Calculated properties

Task: estimate the r2SCAN+U result for La2CoPdO6 (R-3).
Answer: energy above hull 0.0 meV/atom and density 7.25 g/cm³

Task: estimate the r²SCAN result for FeRu3Ga2 (P4/mmm).
Answer: field gradient Vzz (Fe) 1.38 ×10²¹ V/m², field gradient's asymmetry (Fe) 0.39, field gradient Vzz (Ga) -0.97 ×10²¹ V/m², field gradient's asymmetry (Ga) 0.01, quadrupole coupling size (Ga) 4.03 MHz and highest NQR line (Ga) 2.02 MHz

Q: What does r2SCAN shifted to the HSE06 gap give for K2Zr(OH)6 (R-3)?
A: The refractive index at 589 nm (across c) is 1.64 and the refractive index at 589 nm (along c) is 1.66.

Q: What does r²SCAN give for PdTi3Te6 (R-3)?
A: The mean Bader basin volume (Pd) is 18.6 Å³, the mean Bader basin volume (Ti) is 11.1 Å³ and the mean Bader basin volume (Te) is 33.7 Å³.